| Compound | Space group | Case | Theory | Remark | Result |
|---|---|---|---|---|---|
| GeSe | - | two-dimensional (2D) nanosheet, -2% in-plane uniaxial strain perpendicular to the shortest lattice vector | r2SCAN | - | ionization energy 4.28 eV |
| trigonal WMoSTe3 | P3m1, #156 | +1% axial strain in the [11-20] direction | rev-vdW-DF2 | - | volume 23.4 Å³/atom |
| hexagonal Au2AgIn | P-6m2, #187 | external pressure of 0.5 GPa | LDA | doubtful | lattice constant c 16.12 Å |
| trigonal Nb2S2SeTe | P3m1, #156 | - | PBE | doubtful: it includes the strain energy of another functional's geometry | energy of formation -0.79 eV/atom |